Calculated properties

When cubic LiTiCu4 (F-43m, #216) is calculated with DFT (r2SCAN), the heat of formation is 0.00 eV per atom.